Computed values

We ran RPBE on W diffusion along the Σ17 (530)[001] symmetric tilt grain boundary in bcc Mo (remark: the same calculation in r2SCAN missed its lab check) and found that its W–V pair migration energy along [001] (Mo sites) is 1.53 eV, its W–V pair migration energy along [3-50] (Mo sites) is 1.53 eV and its migration activation energy Em of interstitial(cy) W parallel to [001] is 1.08 eV.